Computed values

According to r²SCAN, CdZn(CO3)2 (R-3) has a G-modulus of 46 GPa and a Young's modulus E of 122 GPa.
At the r²SCAN level, Cu2CdGeSe3S (Cm, No. 8) shows a G-modulus of 26 GPa and a Young's modulus E of 69 GPa.